DFT results

crystal  symmetry  functional  result
C10H11ClN2O2S  P-1  r2SCAN+rVV10  carbon 2p occupation number per atom 2.7; DOS-weighted average of E − E_VBM over occupied C 2p states -5.41 eV; hydrogen 1s occupation number per atom 0.7; DOS-weighted average of E − E_VBM over occupied H 1s states -6.12 eV; oxygen 2p occupation number per atom 4.5; DOS-weighted average of E − E_VBM over occupied O 2p states -4.61 eV
EuUBr6  C2/c  r2SCAN+rVV10  bromine 4p occupation number per atom 5.3; mean energy of the filled bromine 4p states measured from the Fermi level -3.30 eV
intermetallic ScHf2Zn  I4/mmm  r2SCAN  scandium 3d occupation number per atom 1.9; mean energy of the filled scandium 3d states measured from the Fermi level -1.44 eV; hafnium 5d occupation number per atom 3.2; mean energy of the filled hafnium 5d states measured from the Fermi level -1.40 eV; zinc 3d occupation number per atom 9.9; mean energy of the filled zinc 3d states measured from the Fermi level -7.27 eV
LaPdBeN  P4/nmm  r2SCAN  nitrogen 2p occupation number per atom 4.0; mean energy of the filled nitrogen 2p states measured from the Fermi level -3.30 eV
Mg4Ir7Ge6  Im-3m  r2SCAN  iridium 5d occupation number per atom 8.2; mean energy of the filled iridium 5d states measured from the Fermi level -2.72 eV; germanium 4s occupation number per atom 1.5; mean energy of the filled germanium 4s states measured from the Fermi level -9.05 eV; germanium 4p occupation number per atom 3.1; mean energy of the filled germanium 4p states measured from the Fermi level -3.71 eV
intermetallic CrCoNi2  I-4m2  r2SCAN  chromium 3d occupation number per atom 5.1; mean energy of the filled chromium 3d states measured from the Fermi level -2.54 eV; cobalt 3d occupation number per atom 7.8; mean energy of the filled cobalt 3d states measured from the Fermi level -2.56 eV; nickel 3d occupation number per atom 8.8; mean energy of the filled nickel 3d states measured from the Fermi level -2.24 eV
Y3Mg3PtCuAg  P-6  r2SCAN  yttrium 4d occupation number per atom 2.3; mean energy of the filled yttrium 4d states measured from the Fermi level -1.90 eV; platinum 5d occupation number per atom 9.0; mean energy of the filled platinum 5d states measured from the Fermi level -3.64 eV; copper 3d occupation number per atom 9.8; mean energy of the filled copper 3d states measured from the Fermi level -3.11 eV
C4H12O6P2  P-1  r2SCAN+rVV10  carbon 2p occupation number per atom 3.3; DOS-weighted average of E − E_VBM over occupied C 2p states -3.03 eV; hydrogen 1s occupation number per atom 0.6; DOS-weighted average of E − E_VBM over occupied H 1s states -4.26 eV; phosphorus 3p occupation number per atom 1.3; DOS-weighted average of E − E_VBM over occupied P 3p states -4.95 eV